* AgLaMg2 (space group Fm-3m): r²SCAN electronic DOS in a window of about ±0.4 eV centered on the Fermi energy 0.470 states/eV per atom, G_VRH 17.29 GPa, Young's modulus E in the Hill approximation 46.18 GPa, C11 68.75 GPa, C12 35.86 GPa, C44 17.87 GPa
* C2Si3 (space group Cm), B_Si (site 2 of 6), with 16.7% boron: GFN1-xTB (tight binding) electronic DOS in a window of about ±0.4 eV centered on the Fermi energy 0.188 states/eV per atom
* CsBa3 (space group Fm-3m): PBE average volume per atom 60.6 Å³ per atom
* Nb2S3Se (space group P3m1), neutral S vacancy (site 4 of 6), 36-atom cell: PBE+D3(BJ) average outward relaxation of the first-neighbor shell around the defect 0.202 Å, maximum host-atom displacement 0.559 Å